DFT results

Crystal & Space group & Functional & Calculated band gap [eV] \\
\hline
Mo4SeTe7 & #6 & GW (G₀W₀@PBE) & 1.00 \\